Relaxed structures from a DFT study of interstitial O at the threading edge (a-type) dislocation in GaN (P63mc)

They can include metastable forms and reference structures, such as a clean host or a free molecule. Learned potentials proposed many of the starting structures, and made any amorphous part.

The defect in the perfect supercell (Ga336N336O, charge -1, net moment 1 μB), relaxed in r2SCAN:
673
Lattice="17.5099 -19.2996 0 20.6935 19.2996 0 0 0 10.3674" pbc="T T T"
Ga 11.136 -11.938 -0.001
Ga 27.063 -6.435 0
Ga 30.247 -6.434 0
Ga 22.287 -3.677 0
Ga 25.472 -3.678 0
Ga 28.657 -3.678 0.001
Ga 31.844 -3.675 0
Ga 17.51 -0.92 -0.001
Ga 20.694 -0.921 0
Ga 23.878 -0.922 0.001
Ga 27.063 -0.922 0.001
Ga 30.249 -0.92 0.002
Ga 15.916 1.836 -0.001
Ga 19.1 1.835 0
Ga 22.284 1.835 0.001
Ga 25.467 1.835 0.002
Ga 28.646 1.836 0.002
Ga 31.817 1.841 0.002
Ga 34.948 1.888 0.043
Ga 14.323 4.592 -0.001
Ga 17.507 4.591 0.001
Ga 20.692 4.59 0.001
Ga 23.876 4.59 0.001
Ga 27.059 4.592 0.002
Ga 30.238 4.597 0.002
Ga 33.412 4.617 0
Ga 15.915 7.347 0.001
Ga 19.1 7.346 0.001
Ga 22.285 7.345 0.001
Ga 25.47 7.345 0.001
Ga 28.651 7.351 0
Ga 11.142 10.108 -0.001
Ga 14.326 10.107 0.001
Ga 17.506 10.099 0.002
Ga 20.693 10.097 0.002
Ga 23.882 10.095 0
Ga 19.096 12.843 0.003
Ga 22.297 12.838 0
Ga 15.921 12.866 0.001
Ga 20.702 15.533 0.043
N 17.507 -17.448 1.936
N 15.904 -14.691 1.934
N 19.106 -14.694 1.929
N 22.285 -14.702 1.942
N 14.32 -11.938 1.948
N 17.509 -11.94 1.943
N 20.696 -11.941 1.944
N 23.877 -11.946 1.947
N 15.918 -9.185 1.948
N 19.103 -9.186 1.948
N 22.288 -9.187 1.949
N 7.961 -6.436 1.949
N 11.143 -6.432 1.95
N 6.372 -3.681 1.944
N 9.554 -3.677 1.948
N 12.736 -3.675 1.95
N 1.603 -0.93 1.936
N 4.786 -0.921 1.929
N 7.964 -0.92 1.944
N 11.145 -0.919 1.948
N 33.427 -0.914 1.95
N 36.617 -0.918 1.928
N 3.192 1.843 1.94
N 6.368 1.837 1.942
N 9.551 1.837 1.947
N 7.957 4.594 1.947
N 25.473 12.854 1.949
N 17.515 15.617 1.95
N 23.881 15.603 1.935
N 11.136 -11.94 1.952
N 9.549 -9.189 1.951
N 12.732 -9.185 1.95
N 25.47 -9.19 1.951
N 14.327 -6.43 1.95
N 17.512 -6.43 1.95
N 20.696 -6.431 1.951
N 23.879 -6.433 1.952
N 27.062 -6.434 1.953
N 30.245 -6.435 1.954
N 15.92 -3.675 1.951
N 19.103 -3.675 1.952
N 22.287 -3.677 1.953
N 25.471 -3.678 1.954
N 28.654 -3.678 1.954
N 31.838 -3.678 1.954
N 14.328 -0.919 1.951
N 17.511 -0.92 1.952
N 20.694 -0.921 1.953
N 23.878 -0.921 1.954
N 27.061 -0.922 1.955
N 30.244 -0.92 1.955
N 12.734 1.837 1.95
N 15.917 1.836 1.952
N 19.101 1.835 1.954
N 22.284 1.834 1.954
N 25.466 1.835 1.955
N 28.646 1.837 1.956
N 31.822 1.841 1.957
N 34.981 1.864 1.988
N 11.141 4.594 1.95
N 14.324 4.592 1.952
N 17.508 4.591 1.954
N 20.692 4.589 1.954
N 23.875 4.589 1.955
N 27.057 4.591 1.955
N 30.237 4.597 1.955
N 33.415 4.609 1.954
N 12.733 7.35 1.952
N 15.916 7.346 1.954
N 19.1 7.344 1.955
N 22.284 7.343 1.954
N 25.468 7.344 1.954
N 9.55 7.351 1.95
N 28.649 7.35 1.953
N 11.142 10.108 1.953
N 14.325 10.106 1.954
N 17.507 10.099 1.955
N 20.693 10.097 1.955
N 23.879 10.095 1.953
N 27.061 10.103 1.952
N 19.099 12.848 1.957
N 22.291 12.844 1.954
N 15.919 12.862 1.955
N 20.697 15.574 1.988
Ga 14.318 -15.606 2.602
Ga 17.506 -15.61 2.557
Ga 20.687 -15.626 2.58
Ga 12.73 -12.858 2.591
Ga 15.915 -12.861 2.581
Ga 19.101 -12.865 2.578
Ga 22.282 -12.869 2.583
Ga 11.141 -10.106 2.59
Ga 14.325 -10.105 2.588
Ga 17.51 -10.107 2.585
Ga 20.694 -10.108 2.586
Ga 23.877 -10.111 2.588
Ga 27.06 -10.111 2.59
Ga 9.551 -7.352 2.589
Ga 19.103 -7.351 2.588
Ga 22.287 -7.352 2.589
Ga 25.471 -7.354 2.591
Ga 28.655 -7.353 2.592
Ga 12.734 -7.349 2.589
Ga 15.919 -7.35 2.588
Ga 4.778 -4.602 2.582
Ga 7.959 -4.597 2.586
Ga 11.143 -4.594 2.588
Ga 14.327 -4.594 2.589
Ga 17.511 -4.594 2.59
Ga 20.695 -4.595 2.591
Ga 23.88 -4.596 2.591
Ga 27.064 -4.596 2.592
Ga 30.25 -4.595 2.592
Ga 3.193 -1.85 2.557
Ga 6.368 -1.84 2.578
Ga 9.551 -1.839 2.585
Ga 12.734 -1.838 2.588
Ga 15.918 -1.838 2.59
Ga 19.102 -1.839 2.591
Ga 22.287 -1.84 2.592
Ga 25.471 -1.84 2.593
Ga 28.657 -1.839 2.593
Ga 31.844 -1.837 2.591
Ga 35.033 -1.833 2.568
Ga 1.587 0.915 2.555
Ga 4.77 0.914 2.58
Ga 7.954 0.918 2.583
Ga 11.139 0.918 2.587
Ga 14.324 0.918 2.59
Ga 17.509 0.918 2.592
Ga 20.693 0.917 2.592
Ga 23.877 0.916 2.593
Ga 27.06 0.916 2.594
Ga 30.241 0.918 2.595
Ga 33.416 0.921 2.607
Ga 36.601 0.928 2.55
Ga 6.361 3.672 2.582
Ga 9.546 3.674 2.586
Ga 12.731 3.674 2.59
Ga 15.915 3.674 2.592
Ga 19.1 3.673 2.593
Ga 22.284 3.672 2.593
Ga 25.468 3.672 2.593
Ga 28.651 3.674 2.594
Ga 31.833 3.678 2.594
Ga 7.956 6.43 2.587
Ga 11.14 6.431 2.589
Ga 14.323 6.43 2.592
Ga 17.508 6.429 2.593
Ga 20.692 6.428 2.593
Ga 23.877 6.428 2.593
Ga 27.061 6.429 2.593
Ga 30.243 6.433 2.592
Ga 12.734 9.188 2.591
Ga 15.916 9.185 2.593
Ga 19.101 9.184 2.594
Ga 22.286 9.183 2.593
Ga 25.471 9.183 2.592
Ga 28.653 9.188 2.591
Ga 14.329 11.946 2.592
Ga 17.509 11.939 2.595
Ga 20.695 11.939 2.594
Ga 23.882 11.936 2.592
Ga 27.063 11.942 2.589
Ga 15.925 14.706 2.591
Ga 19.099 14.689 2.607
Ga 22.297 14.686 2.602
Ga 20.697 17.445 2.55
N 17.506 -15.58 4.494
N 20.689 -15.624 4.532
N 12.731 -12.859 4.544
N 19.104 -12.851 4.53
N 22.284 -12.866 4.537
N 15.914 -12.849 4.534
N 11.142 -10.106 4.543
N 14.325 -10.099 4.54
N 17.51 -10.099 4.538
N 20.696 -10.102 4.538
N 23.878 -10.109 4.541
N 27.061 -10.111 4.543
N 9.554 -7.353 4.542
N 25.47 -7.353 4.544
N 28.653 -7.354 4.545
N 12.736 -7.348 4.542
N 15.919 -7.346 4.541
N 19.104 -7.347 4.541
N 22.288 -7.349 4.542
N 4.788 -4.61 4.534
N 7.966 -4.6 4.538
N 11.146 -4.595 4.541
N 14.328 -4.592 4.542
N 17.512 -4.592 4.543
N 20.695 -4.593 4.544
N 23.879 -4.595 4.545
N 27.062 -4.597 4.545
N 30.246 -4.597 4.546
N 3.22 -1.865 4.494
N 6.38 -1.845 4.53
N 9.557 -1.84 4.538
N 12.737 -1.837 4.542
N 15.919 -1.837 4.543
N 19.102 -1.838 4.544
N 22.286 -1.839 4.545
N 25.469 -1.84 4.546
N 28.653 -1.84 4.546
N 31.837 -1.84 4.545
N 35.016 -1.843 4.524
N 1.588 0.915 4.503
N 4.772 0.914 4.532
N 7.958 0.918 4.537
N 11.142 0.919 4.541
N 14.325 0.919 4.543
N 17.509 0.918 4.545
N 20.692 0.917 4.546
N 23.876 0.916 4.546
N 27.059 0.916 4.547
N 30.241 0.918 4.548
N 36.608 0.931 4.503
N 6.364 3.674 4.535
N 9.549 3.675 4.54
N 12.732 3.675 4.543
N 15.916 3.674 4.545
N 19.1 3.673 4.546
N 22.284 3.672 4.546
N 25.467 3.672 4.546
N 28.651 3.674 4.547
N 31.833 3.678 4.547
N 7.958 6.432 4.54
N 11.141 6.431 4.543
N 14.324 6.43 4.545
N 17.508 6.429 4.546
N 20.692 6.428 4.546
N 23.876 6.427 4.546
N 27.06 6.429 4.546
N 30.243 6.433 4.545
N 12.734 9.188 4.545
N 15.916 9.185 4.546
N 19.101 9.183 4.547
N 22.285 9.182 4.546
N 25.471 9.182 4.545
N 28.654 9.186 4.544
N 14.326 11.944 4.546
N 17.509 11.94 4.548
N 20.695 11.939 4.547
N 23.882 11.936 4.545
N 27.067 11.938 4.541
N 15.92 14.701 4.545
N 20.703 17.449 4.503
N 14.323 -15.61 4.55
N 33.422 0.919 4.556
N 19.1 14.695 4.556
N 22.296 14.691 4.551
Ga 17.508 -17.427 5.123
Ga 1.621 -0.94 5.122
Ga 36.63 -0.91 5.121
Ga 15.919 -14.692 5.175
Ga 19.098 -14.696 5.166
Ga 22.276 -14.711 5.175
Ga 23.874 -11.951 5.178
Ga 11.141 -11.945 5.183
Ga 14.324 -11.94 5.179
Ga 17.51 -11.942 5.173
Ga 20.694 -11.944 5.174
Ga 9.551 -9.19 5.182
Ga 12.733 -9.186 5.181
Ga 15.918 -9.186 5.179
Ga 19.103 -9.188 5.178
Ga 22.287 -9.189 5.179
Ga 25.469 -9.192 5.181
Ga 7.96 -6.436 5.179
Ga 11.143 -6.432 5.18
Ga 14.327 -6.431 5.181
Ga 17.511 -6.431 5.181
Ga 20.695 -6.432 5.181
Ga 23.879 -6.433 5.182
Ga 27.063 -6.435 5.183
Ga 30.247 -6.434 5.184
Ga 6.37 -3.68 5.174
Ga 9.552 -3.677 5.178
Ga 12.735 -3.675 5.18
Ga 15.919 -3.675 5.181
Ga 19.103 -3.676 5.182
Ga 22.287 -3.677 5.183
Ga 25.472 -3.677 5.184
Ga 28.656 -3.677 5.184
Ga 31.842 -3.676 5.184
Ga 4.78 -0.927 5.166
Ga 7.961 -0.921 5.174
Ga 11.143 -0.919 5.179
Ga 14.326 -0.919 5.181
Ga 17.51 -0.92 5.183
Ga 20.695 -0.92 5.184
Ga 23.879 -0.921 5.185
Ga 27.064 -0.921 5.185
Ga 30.249 -0.92 5.185
Ga 33.437 -0.92 5.185
Ga 3.163 1.826 5.177
Ga 6.357 1.833 5.175
Ga 9.545 1.836 5.178
Ga 12.731 1.837 5.181
Ga 15.916 1.837 5.183
Ga 19.101 1.836 5.184
Ga 22.285 1.835 5.185
Ga 25.469 1.835 5.185
Ga 28.653 1.836 5.186
Ga 31.838 1.838 5.191
Ga 35.03 1.839 5.18
Ga 7.952 4.591 5.177
Ga 11.138 4.593 5.18
Ga 14.323 4.593 5.183
Ga 17.508 4.592 5.184
Ga 20.692 4.592 5.185
Ga 23.877 4.591 5.185
Ga 27.061 4.592 5.185
Ga 30.245 4.594 5.185
Ga 33.427 4.6 5.186
Ga 9.547 7.349 5.18
Ga 12.732 7.35 5.183
Ga 15.916 7.349 5.184
Ga 19.1 7.348 5.185
Ga 22.285 7.347 5.185
Ga 25.469 7.347 5.184
Ga 28.653 7.349 5.184
Ga 11.142 10.108 5.183
Ga 14.326 10.108 5.184
Ga 17.509 10.105 5.186
Ga 20.694 10.105 5.186
Ga 23.879 10.102 5.184
Ga 27.062 10.104 5.182
Ga 15.921 12.866 5.185
Ga 19.104 12.863 5.191
Ga 22.289 12.859 5.187
Ga 25.473 12.859 5.179
Ga 17.516 15.628 5.185
Ga 20.7 15.629 5.18
Ga 23.888 15.616 5.175
N 17.501 -17.315 7.02
N 1.714 -1.002 7.019
N 36.535 -0.965 7.04
N 15.898 -14.663 7.126
N 19.117 -14.664 7.117
N 22.28 -14.707 7.127
N 11.136 -11.941 7.135
N 14.316 -11.929 7.131
N 17.509 -11.931 7.127
N 20.701 -11.931 7.127
N 23.876 -11.948 7.131
N 9.549 -9.19 7.135
N 12.731 -9.182 7.134
N 15.917 -9.181 7.132
N 19.104 -9.182 7.131
N 22.29 -9.184 7.132
N 25.47 -9.191 7.135
N 7.963 -6.438 7.133
N 11.144 -6.431 7.133
N 14.327 -6.429 7.134
N 17.512 -6.429 7.134
N 20.696 -6.43 7.134
N 23.88 -6.432 7.135
N 27.062 -6.435 7.137
N 30.244 -6.436 7.138
N 6.379 -3.685 7.127
N 9.557 -3.677 7.131
N 12.737 -3.675 7.133
N 15.92 -3.674 7.135
N 19.104 -3.675 7.136
N 22.287 -3.676 7.136
N 25.471 -3.677 7.137
N 28.653 -3.678 7.138
N 31.836 -3.679 7.138
N 4.817 -0.926 7.117
N 7.975 -0.92 7.127
N 11.149 -0.919 7.132
N 14.329 -0.919 7.135
N 17.511 -0.919 7.136
N 20.695 -0.92 7.137
N 23.877 -0.921 7.138
N 27.06 -0.921 7.138
N 30.24 -0.92 7.138
N 33.415 -0.918 7.138
N 3.156 1.822 7.126
N 6.362 1.835 7.127
N 9.549 1.837 7.131
N 12.734 1.837 7.134
N 15.918 1.836 7.136
N 19.101 1.835 7.137
N 22.284 1.834 7.138
N 25.467 1.835 7.138
N 28.649 1.836 7.139
N 31.83 1.841 7.141
N 35.011 1.853 7.131
N 7.956 4.593 7.131
N 11.14 4.593 7.134
N 14.324 4.592 7.136
N 17.508 4.591 7.137
N 20.692 4.59 7.138
N 23.875 4.589 7.138
N 27.058 4.591 7.138
N 30.239 4.596 7.138
N 33.416 4.607 7.137
N 12.733 7.349 7.136
N 15.916 7.347 7.137
N 19.1 7.345 7.138
N 22.284 7.343 7.138
N 25.468 7.344 7.137
N 28.65 7.349 7.137
N 9.549 7.351 7.134
N 11.142 10.107 7.136
N 14.325 10.105 7.138
N 17.508 10.101 7.138
N 20.693 10.098 7.139
N 23.879 10.095 7.136
N 27.063 10.099 7.135
N 22.29 12.846 7.137
N 25.478 12.846 7.132
N 15.917 12.858 7.138
N 19.103 12.855 7.141
N 17.506 15.608 7.138
N 20.703 15.606 7.132
N 23.903 15.583 7.127
Ga 17.511 -15.572 7.74
Ga 3.229 -1.865 7.74
Ga 1.488 0.858 7.731
Ga 14.323 -15.613 7.771
Ga 20.676 -15.643 7.755
Ga 12.731 -12.859 7.773
Ga 22.28 -12.872 7.766
Ga 15.911 -12.845 7.768
Ga 19.107 -12.848 7.764
Ga 11.142 -10.106 7.773
Ga 14.323 -10.099 7.772
Ga 17.51 -10.101 7.769
Ga 20.697 -10.103 7.77
Ga 23.877 -10.112 7.771
Ga 27.06 -10.112 7.773
Ga 9.552 -7.353 7.772
Ga 22.288 -7.35 7.773
Ga 25.47 -7.354 7.774
Ga 28.654 -7.354 7.775
Ga 12.734 -7.348 7.773
Ga 15.919 -7.348 7.772
Ga 19.104 -7.349 7.772
Ga 4.79 -4.615 7.769
Ga 7.964 -4.599 7.769
Ga 11.145 -4.594 7.772
Ga 14.327 -4.593 7.773
Ga 17.511 -4.593 7.774
Ga 20.695 -4.594 7.774
Ga 23.88 -4.595 7.775
Ga 27.064 -4.597 7.776
Ga 30.248 -4.596 7.776
Ga 6.385 -1.843 7.764
Ga 9.557 -1.839 7.77
Ga 12.736 -1.838 7.772
Ga 15.919 -1.838 7.774
Ga 19.103 -1.838 7.775
Ga 22.287 -1.839 7.776
Ga 25.471 -1.84 7.777
Ga 28.654 -1.839 7.777
Ga 31.835 -1.838 7.778
Ga 35.005 -1.849 7.777
Ga 4.75 0.913 7.755
Ga 7.951 0.917 7.765
Ga 11.139 0.919 7.771
Ga 14.324 0.919 7.774
Ga 17.509 0.918 7.775
Ga 20.693 0.917 7.776
Ga 23.877 0.917 7.777
Ga 27.061 0.917 7.777
Ga 30.245 0.919 7.777
Ga 33.436 0.925 7.778
Ga 36.645 0.972 7.796
Ga 6.357 3.67 7.765
Ga 9.545 3.674 7.77
Ga 12.73 3.674 7.773
Ga 15.915 3.674 7.775
Ga 19.1 3.673 7.776
Ga 22.284 3.673 7.777
Ga 25.468 3.672 7.777
Ga 28.652 3.674 7.777
Ga 31.835 3.678 7.778
Ga 7.955 6.429 7.77
Ga 11.139 6.431 7.773
Ga 14.323 6.43 7.775
Ga 17.508 6.429 7.776
Ga 20.692 6.429 7.777
Ga 23.877 6.428 7.776
Ga 27.061 6.429 7.776
Ga 30.244 6.433 7.775
Ga 12.733 9.188 7.775
Ga 15.917 9.186 7.776
Ga 19.101 9.185 7.777
Ga 22.285 9.184 7.776
Ga 25.471 9.183 7.775
Ga 28.654 9.186 7.775
Ga 14.327 11.944 7.777
Ga 17.511 11.943 7.777
Ga 20.695 11.94 7.778
Ga 23.882 11.936 7.773
Ga 27.067 11.938 7.773
Ga 15.92 14.699 7.778
Ga 19.113 14.704 7.778
Ga 22.293 14.693 7.771
Ga 20.757 17.461 7.795
O 38.097 -0.063 8.417
N 14.296 -15.586 9.724
N 17.503 -15.606 9.703
N 20.694 -15.618 9.71
N 19.102 -12.854 9.717
N 22.285 -12.863 9.72
N 12.724 -12.846 9.725
N 15.913 -12.849 9.721
N 11.14 -10.101 9.726
N 14.325 -10.098 9.725
N 17.51 -10.1 9.722
N 20.695 -10.103 9.723
N 23.878 -10.108 9.725
N 27.061 -10.111 9.727
N 9.553 -7.352 9.726
N 25.47 -7.353 9.727
N 28.653 -7.354 9.729
N 12.736 -7.347 9.726
N 15.919 -7.346 9.725
N 19.103 -7.347 9.725
N 22.287 -7.349 9.726
N 4.787 -4.61 9.721
N 7.965 -4.599 9.723
N 11.146 -4.594 9.725
N 14.328 -4.592 9.726
N 17.512 -4.592 9.727
N 20.695 -4.593 9.727
N 23.879 -4.595 9.728
N 27.062 -4.597 9.729
N 30.247 -4.597 9.73
N 3.195 -1.855 9.703
N 6.377 -1.845 9.717
N 9.556 -1.839 9.723
N 12.737 -1.837 9.726
N 15.919 -1.837 9.727
N 19.102 -1.838 9.728
N 22.286 -1.839 9.729
N 25.469 -1.84 9.73
N 28.652 -1.841 9.73
N 31.839 -1.838 9.731
N 35.03 -1.835 9.722
N 4.78 0.916 9.71
N 7.961 0.917 9.719
N 11.143 0.918 9.724
N 14.325 0.918 9.727
N 17.509 0.918 9.728
N 20.692 0.917 9.729
N 23.874 0.916 9.73
N 27.054 0.916 9.73
N 30.228 0.917 9.73
N 33.393 0.929 9.73
N 6.366 3.675 9.72
N 9.549 3.675 9.723
N 12.732 3.674 9.726
N 15.916 3.673 9.728
N 19.099 3.672 9.729
N 22.283 3.672 9.73
N 25.466 3.672 9.73
N 28.647 3.674 9.73
N 31.824 3.683 9.732
N 7.958 6.433 9.724
N 11.141 6.431 9.726
N 14.323 6.429 9.728
N 17.507 6.427 9.73
N 20.692 6.426 9.73
N 23.876 6.426 9.73
N 27.06 6.428 9.729
N 30.24 6.436 9.729
N 12.733 9.187 9.729
N 15.913 9.181 9.729
N 19.099 9.18 9.73
N 22.286 9.178 9.73
N 25.474 9.179 9.728
N 28.654 9.187 9.728
N 14.326 11.944 9.73
N 17.502 11.929 9.73
N 20.694 11.928 9.732
N 23.889 11.924 9.726
N 27.067 11.938 9.726
N 15.922 14.702 9.731
N 19.094 14.664 9.731
N 22.303 14.656 9.724
N 1.612 0.929 9.756
N 36.488 1.01 9.817
N 20.711 17.306 9.817
Ga 17.479 -17.464 10.342
Ga 15.909 -14.699 10.348
Ga 19.097 -14.705 10.344
Ga 1.575 -0.946 10.342
Ga 4.772 -0.923 10.344
Ga 36.66 -0.893 10.312
Ga 23.876 15.611 10.348
Ga 22.279 -14.706 10.354
Ga 14.323 -11.939 10.363
Ga 17.509 -11.944 10.358
Ga 20.693 -11.946 10.359
Ga 23.874 -11.949 10.361
Ga 9.549 -9.188 10.366
Ga 12.733 -9.186 10.365
Ga 15.918 -9.186 10.363
Ga 19.102 -9.188 10.362
Ga 22.286 -9.19 10.363
Ga 25.469 -9.192 10.365
Ga 7.96 -6.435 10.363
Ga 11.143 -6.431 10.364
Ga 14.327 -6.431 10.364
Ga 17.511 -6.431 10.364
Ga 20.695 -6.433 10.365
Ga 23.879 -6.434 10.366
Ga 6.368 -3.68 10.358
Ga 9.552 -3.676 10.362
Ga 12.735 -3.675 10.364
Ga 15.919 -3.675 10.365
Ga 19.103 -3.676 10.366
Ga 7.959 -0.921 10.359
Ga 11.142 -0.919 10.363
Ga 14.326 -0.919 10.365
Ga 33.442 -0.909 10.362
Ga 3.19 1.841 10.353
Ga 6.362 1.833 10.354
Ga 9.547 1.836 10.361
Ga 12.731 1.837 10.364
Ga 7.953 4.592 10.36
Ga 11.138 4.593 10.364
Ga 9.548 7.35 10.364
Ga 12.732 7.35 10.366
Ga 27.062 10.104 10.366
Ga 25.473 12.857 10.364
Ga 17.527 15.626 10.362
